Simulation summary

crystal & symmetry & system & theory & remark & result \\
\hline
Pt6PdNi & P4/mmm & neutral Pd-on-Pt antisite (next to 4 Pd and 8 Pt), 32-atom cell & BEEF-vdW & - & electronic density of states near the Fermi level (within about 0.4 eV) 1.445 states/eV per atom; degree of spin polarisation around EF -20.26 %; cell spin magnetic moment 7.223 Bohr magnetons; maximum site-projected spin moment 0.789 Bohr magnetons \\
magnesium tantalum germanide MgTaGe & No. 129 & (100) facet, 11.9-Å-thick slab & LDA & - & electronic density of states near the Fermi level (within about 0.2 eV) 0.558 states/eV per atom \\
Nb4B2SnGe & No. 187 & neutral Ge-site vacancy (V_Ge), calculated in a cell of 32 atoms & HSE06 & - & electronic density of states near the Fermi level (within about 0.4 eV) 0.409 states/eV per atom \\
ordered AlAs0.25Sb0.75 & No. 156 & (11-20) facet, 10.6-Å-thick slab & GGA-PBEsol & - & electron affinity χ 3.98 eV \\
B4P3As & No. 156 & (11-20) facet, 8.1-Å-thick slab & LDA & - & E_vac − E_VBM 5.71 eV \\
barium hafnium selenide Ba2HfSe4 & No. 139 & (100) facet, 12.8-Å-thick slab & GGA-PBEsol & - & electron affinity χ 3.78 eV \\
Sc4TiIr5 intermetallic & No. 123 & - & r²SCAN & - & a-axis length 3.117 Å; c 16.75 Å; mass density 12.13 g/cm³; mean NN distance 2.736 Å; shortest interatomic contact 2.674 Å \\
HfZrS2Te2 & No. 12 & atomically thin sheet, 1L & rVV10 & - & electronic density of states near the Fermi level (within about 0.2 eV) 0.157 states/eV per atom \\
Sr2CuFeO3S & No. 129 & (100) facet, 5.8-Å-thick slab & GGA-PBEsol & - & electronic density of states near the Fermi level (within about 0.2 eV) 0.302 states/eV per atom; degree of spin polarisation around EF -15.87 %; maximum site-projected spin moment 3.413 Bohr magnetons \\
titanium tungsten oxide TiW7O16 & No. 1 & - & r²SCAN & doubtful: the cell and its end members may not have kept one structure & E_mix (ref. TiO2 and WO2, both P21/c) 14.22 meV/atom \\
tungsten vanadium oxide WV2O6 & No. 136 & (001) facet, 17.2-Å-thick slab & GGA-PBEsol & doubtful: the cells may differ in a second way, such as a distortion that only some of them made, so their differences needn't come from the stated change & surface energy γ 1.18 J m⁻² \\
PdPtSn intermetallic & No. 189 & Bi-for-Sn substitution (Bi_Sn) (next to 6 Pd and 3 Pt), 1-in-9 replacement & HSE06 & doubtful: it includes the strain energy of another functional's geometry & substitution energy E_sub 0.99 eV \\